Calculated properties

r2SCAN+rVV10 gives a surface Pd atom (bonded to H and 9 Pd; level with the adsorbate-free surface's top heavy atom; one of 6 alike) beside reacted GeH4 (split into GeH (on Pd) and 3 × H (on Pd)) on clean Pd(111) surface (θ = 0.95 nm⁻²) (remark: other products may be lower) a Pd-H bond distance of 1.79 Å, a shortest Pd–Pd bond of 2.69 Å and a maximum Pd–Pd bond length of 2.81 Å.